Crystal; Symmetry; Case; Theory; Remark; Result
(10-10)-oriented Y2ZrIr3 surface; P63/mmc, no. 194; slab thickness = 9.8 Å; HSEsol; -; work function φ 3.41 eV
GeSi8C; R3m; (11-20) surface, 7.4 Å film; GGA-PBEsol; -; "avg. NN distance rNN 2.204 Å; slab thickness between the outermost nuclei 6.804 Å; minimum atomic pair distance r_min 1.816 Å"
(11-20)-oriented CrWCN surface; P3m1, no. 156; slab thickness = 5.6 Å; SCAN+rVV10; doubtful: it includes the strain energy of another functional's geometry; surface energy γ 3.44 J/m^2
Ga2Al2P3As; Pm, no. 6; Ga_Al^{0} (next to 2 As and 2 P), 32 atoms per supercell; r²SCAN; -; "average outward breathing displacement of the defect's nearest neighbours -0.001 Å; largest atomic shift in the host crystal 0.004 Å"
Sr3V2O8; R-3m; -; HSE; -; effective mass of electrons 1.86 mₑ
NiCuTe; F-43m; -; LDA; doubtful: it includes the strain energy of another functional's geometry; formation energy 0.00 eV/atom
(010)-oriented SrCa2Au surface; Pnma, no. 62; slab thickness = 14.9 Å; HSE; -; density of states within about 0.2 eV of the Fermi energy 0.665 states/eV per atom
K2NbCl6; P-3m1; neutral Nb interstitial, 27-atom cell, from the pure elements; LDA; doubtful: it includes the strain energy of another functional's geometry; formation energy E_f -0.23 eV
ZnSnAsSb; I212121; -; HSE; -; "calculated maximum bandgap in the neighbourhood of the Fermi energy 0.335 eV; calculated occupied-unoccupied gap 0.335 eV"
(11-20)-oriented MgSc4PdCu2 surface; R-3m, no. 166; slab thickness = 7.0 Å; GGA-PBEsol; -; surface energy γ 1.30 J/m^2
(001)-oriented Nb6Mo5Cu surface; Immm, no. 71; slab thickness = 13.5 Å; GGA-PBEsol; -; calculated band gap 0.00 eV
Ti2ZrMoSe8; C2/m, no. 12; -; r2SCAN+rVV10; -; formation energy -1.14 eV/atom
LiZnCdGaSe4; I-4, no. 82; -; GGA-PBEsol; -; cell volume per atom 24.1 Å³/atom
Ca5MgS6; C2/m; (010) surface, 11.8 Å film; HSE; -; VBM depth below vacuum 4.98 eV
HfTaNb; P3m1; (11-20) surface, 7.0 Å film; GGA-PBEsol; -; calculated band gap 0.00 eV
Mg2HgZnTe4; Pm, no. 6; Mg_i^{0}, 32 atoms per supercell; r²SCAN; -; "calculated maximum bandgap in the neighbourhood of the Fermi energy 0.925 eV; calculated occupied-unoccupied gap 0.925 eV"